Simulation summary

rev-vdW-DF2//r2SCAN+rVV10 predicts that initially bare GaAs(110), after adsorbing 6.7 HF per nm² (1.35 nm² cell) (remark: r2SCAN+rVV10 missed its lab check on level shifts) has a surface-modification-induced change in vacuum level relative to the electrostatic potential at the slab center of 1.56 eV.
LAK on r2SCAN geometries gives an O atom (bonded to 3 In and 1 Zn; to 4 In without the defect; 3.13 Å from the defect) at an O vacancy holding one H (charge +1; as H on metal; the missing O was bonded to 4 In; nearest metals In at 2.0 Å, In at 2.2 Å, In at 2.8 Å, In at 3.0 Å and In at 3.6 Å) in amorphous InZnO_x (In/Zn = 5/1) (remark: such values missed their lab check; a learned potential made the glass; the sign means little, as η is near 1) a ¹⁷O C_Q of 3.51 MHz.
DFT (PBEsol) gives H diffusion along the coincidence interface of Rh(111) with Al-terminated α-Al2O3(0001) (matched at 3:1 surface cells, rotated by 30°, Al2O3 strained by -2.2% and -2.2%) (remark: the same calculation in r2SCAN missed its lab check; an idealized interface; the cell's two interfaces act on each other across the thin layer) a relative energy of substitutional H, referenced to the most stable H state there of 0.62 eV and an energy of interstitial H above the most favourable H configuration there of 0.00 eV.
ωB97X-D3(BJ) gives the reactant complex of the gas-phase ligand exchange Si(CH3)3(N(CH3)2) + Zn(C2H5)2 → Si(CH2CH3)(CH3)2(N(CH3)2) + Zn(C2H5)(CH3) (multiplicity = 1) a Zn-C bond distance (bond that forms during the reaction) of 3.17 Å and a MBO(Zn–C) for the bond formed during the reaction of 0.04.
r2SCAN+rVV10 predicts that the HCOOH adsorption complex on OH-covered amorphous Al2O3, with 7.2 OH groups/nm² (coverage 0.90 per nm², reacted: split into CHO2 (on Al) and H (on O), 1 O-H bond opened) (remark: not checked against measurements; one small patch, and a learned potential made the glass; the surface is metastable, as it has a lower form; other products may be lower) has a reactive chemisorption energy, gas-phase reference (negative = exothermic) of -1.44 eV.
DD-r2SCAN + one-dimensional multiphonon theory with HSE06 coupling predicts that a defect pair of lanthanum replacing hafnium and the oxygen vacancy in m-HfO2 (O site, CN = 3 (Hf), d_avg = 2.08 Å, M = 0 μB (q = +1), 1 μB (q = 0)) (remark: near or past the s-wave limit, so it only shows fast capture; such values missed their lab check badly, and real capture can be far faster) has an electron capture cross section by direct multiphonon emission at room temperature for the defect in charge state +1 of 9.3e-16 cm².
rev-vdW-DF2//r2SCAN+rVV10 gives the etch step *RuO3 + *Cl → RuO3Cl(g) (the Ru is an adatom, and takes Cl from the terrace) on Ru(0001) whose terrace holds 1.0 Cl atoms per nm² (lateral cell area of 1.01 nm²) (remark: not checked against measurements; a structure isn't fully relaxed; its electronic state is in doubt) an energy change of the surface reaction up to the adsorbed products, without desorption of 0.58 eV.
DD-PBE0 on HSE06 geometries predicts that the silicon vacancy in Si2N2O (Cmc2_1, no. 36) (charge -3, spin 1/2, about C1 symmetry, nucleus: Si with 2 O at 1.67 Å and 2 N at 1.67 to 1.74 Å, part of the defect, 1.67 Å from the atom with the most spin) (remark: the isotropic part lacks core polarization) has an A_iso(²⁹Si) of 30.1 MHz and an anisotropic part b of the silicon-29 hyperfine interaction (where A∥ = a + 2b) of -2.43 MHz.
HSE06-D3(BJ)//r2SCAN+rVV10 gives the reaction C2H5O* + H2O → EtOH + OH* at a full inhibitor layer of ethanol (bound by EtOH + OH* → C2H5O* + H2O; 3.4 per nm²) on a-SiO2 with an OH site density of 4.1 sites/nm² (lateral cell area: 1.45 nm²) (remark: r2SCAN+rVV10 missed its lab check on layers' densities and losses; a lower path may exist; one patch of a glass that a learned potential made; the slab has a lower form) an activation energy E_a referenced to the adsorbed state of 1.61 eV and a transition-state level, with the zero of energy at the separated reactants of 1.08 eV.
a collision-limit estimate on ωB97M-V//PBE0-D3(BJ) predicts that the gas-phase reaction SiMeCl3 → SiCl3 + Me (remark: not checked against measurements) has an upper bound on log10(k∞/s⁻¹) at 200 °C of -25.6, an upper bound on log10(k∞/s⁻¹) at 300 °C of -17.9 and an upper bound on log10(k∞/s⁻¹) at 400 °C of -12.5.
HSE06 on r2SCAN geometries predicts that an H atom (neighbours In at 1.86 Å (which has 5 O), In at 1.96 Å (5 O); nearest O at 2.63 and 2.71 Å) at interstitial H (charge -1; as H on metal; nearest metals In at 1.9 Å, In at 2.0 Å, Zn at 3.1 Å, Zn at 3.3 Å and Zn at 3.5 Å) in amorphous indium gallium zinc oxide with an atomic ratio of In:Ga:Zn = 2:1:2 (remark: such values missed their lab check, which had only other elements; a learned potential made the glass; usually not the lowest form at this charge; includes a lasting rearrangement of the glass) has a ²H QCC (C_Q) of 0.069 MHz and a quadrupolar asymmetry parameter η_Q of 0.08.
LC-ωPBE-D3(BJ)/SMD//B3LYP-D4 with no outer waters gives the aqueous ligand substitution [MoF3(OH)(H2O)2] + HF → [MoF4(H2O)2] + H2O (remark: not checked against measurements, and ωB97M-V/SMD's mean absolute error on binding constants is 8.1 log units; a structure keeps a stray imaginary mode) a log K at 25 °C of 4.8.
RPBE on rescaled rev-vdW-DF2 geometries gives Al substituting for one Sc atom in the outermost atomic layer of Sc-terminated ScSi(010) (axes c < a < b) (remark: the same calculation in rev-vdW-DF2 missed its lab check on pure metals; reference state: run without spin, though it may be magnetic) an energy change on moving the impurity to this site from an equivalent site 4.8 Å below the surface of -0.51 eV.
harmonic transition-state theory on RPBE//rev-vdW-DF2 predicts that the reaction P2* → 2 P* on Ru/Si-terminated CsCl-type RuSi(110) has a 200 °C forward rate constant, log10(k/s⁻¹) of 7.2, a 300 °C forward rate constant, log10(k/s⁻¹) of 8.1, a 400 °C forward rate constant, log10(k/s⁻¹) of 8.8 and a lg(k_rev/s⁻¹) at 300 °C, site-normalised, unit coverages of 9.9.
r2SCAN+rVV10 predicts that monolayer PtS2 on monolayer HfS2 (parallel, AbC AbC stacking) (stacking notation starts at the bottom, capitals mark anions, common in-plane lattice imposed on the layers) (remark: not checked against measurements) has an interlayer separation measured between the facing planes of atoms of 2.933 Å, an electrostatic potential of the top vacuum region relative to the bottom one of -97.7 mV, an ω_shear (rigid layers) of 19.0 cm-1, a rigid-layer compressional mode frequency of 30.0 cm-1 and an interlayer electron transfer (bottom to top) of 3.44 ×10¹² cm⁻².
RPBE//rev-vdW-DF2 predicts that Mo(OH) adsorbed on the Si-terminated Mo3Si(110) surface (remark: the same calculation in rev-vdW-DF2 missed its lab check) has an E_form (ref. Mo(s), H2O(g), H2(g)) of -0.03 eV.